{"formula": "CaPdCuSi2", "sg": "I-4m2, #119", "xc": "DFT-r2SCAN", "Pd 4d orbital occupancy per atom": 9.3, "occupied Pd 4d band centre relative to EF [eV]": -3.96, "Cu 3d orbital occupancy per atom": 9.7, "occupied Cu 3d band centre relative to EF [eV]": -3.49, "Si 3p orbital occupancy per atom": 3.3, "occupied Si 3p band centre relative to EF [eV]": -3.26}
{"formula": "SrMgCo(PO4)2", "sg": "P-1, #2", "xc": "r2SCAN+U", "Co 3d orbital occupancy per atom": 7.2, "DOS-weighted average of E − E_VBM over occupied Co 3d states [eV]": -2.20, "P 3p orbital occupancy per atom": 1.0, "DOS-weighted average of E − E_VBM over occupied P 3p states [eV]": -5.59, "O 2p orbital occupancy per atom": 5.1, "DOS-weighted average of E − E_VBM over occupied O 2p states [eV]": -3.34}
{"formula": "Ca2Pt2GaGe3", "sg": "Cm, #8", "xc": "DFT-r2SCAN", "Ge 4s orbital occupancy per atom": 1.6, "occupied Ge 4s band centre relative to EF [eV]": -8.74, "Ge 4p orbital occupancy per atom": 3.0, "occupied Ge 4p band centre relative to EF [eV]": -3.51}
{"formula": "Pd4Pt4Sn", "sg": "I4/mmm, #139", "xc": "DFT-r2SCAN", "Sn 5p orbital occupancy per atom": 2.5, "occupied Sn 5p band centre relative to EF [eV]": -4.58}
{"formula": "C8H9FN6O", "sg": "P-1, #2", "xc": "r2SCAN+rVV10", "C 2p orbital occupancy per atom": 2.4, "DOS-weighted average of E − E_VBM over occupied C 2p states [eV]": -5.90, "H 1s orbital occupancy per atom": 0.6, "DOS-weighted average of E − E_VBM over occupied H 1s states [eV]": -7.06, "O 2p orbital occupancy per atom": 4.7, "DOS-weighted average of E − E_VBM over occupied O 2p states [eV]": -3.00}
{"formula": "LaPdAuGe2", "sg": "P4/nmm, #129", "xc": "DFT-r2SCAN", "La 5d orbital occupancy per atom": 2.1, "occupied La 5d band centre relative to EF [eV]": -2.58, "La 4f orbital occupancy per atom": 0.2, "occupied La 4f band centre relative to EF [eV]": -1.86, "Pd 4d orbital occupancy per atom": 9.2, "occupied Pd 4d band centre relative to EF [eV]": -3.89}
{"formula": "Ba2PtAuN", "sg": "P4/mmm, #123", "xc": "r2SCAN+rVV10", "Ba 5p orbital occupancy per atom": 5.9, "occupied Ba 5p band centre relative to EF [eV]": -14.01, "Pt 5d orbital occupancy per atom": 8.6, "occupied Pt 5d band centre relative to EF [eV]": -4.07, "Au 5d orbital occupancy per atom": 9.9, "occupied Au 5d band centre relative to EF [eV]": -4.70}
{"formula": "LaIrGa4", "sg": "Cmcm", "xc": "DFT-r2SCAN", "Ga 4s orbital occupancy per atom": 1.1, "occupied Ga 4s band centre relative to EF [eV]": -6.27, "Ga 4p orbital occupancy per atom": 1.9, "occupied Ga 4p band centre relative to EF [eV]": -3.30}